crystal & symmetry & functional & volume [Å³/atom] \\
\hline
monoclinic NaLiPu2Br8 & P2/m, no. 10 & r²SCAN+U & 33 \\
orthorhombic InTa2S4 & Imm2, no. 44 & r²SCAN & 22 \\
orthorhombic Na2TmReN4 & Pmn2_1, no. 31 & r²SCAN & 16 \\
Gd2Co3Zn14 & R-3m & r²SCAN & 15 \\
orthorhombic Rb3PO4 & Pnma, no. 62 & r²SCAN & 19 \\
hexagonal SnCN2 & P6_3/mmc, no. 194 & r²SCAN & 16 \\
rhombohedral CsZn2PuBr8 & R-3, no. 148 & r²SCAN+rVV10 & 32 \\
monoclinic Na2CaOsCl8 & P2/m, no. 10 & r²SCAN+rVV10 & 25 \\
tetragonal PtCuAl4 & P4/mmm, no. 123 & r²SCAN & 16 \\
Zr3IrZn2 & P-3m1 & r²SCAN & 18 \\
BaPt2Sn & Pmmn & r²SCAN & 26 \\
Li2Cu2PuS4 & C2/m & r²SCAN & 19 \\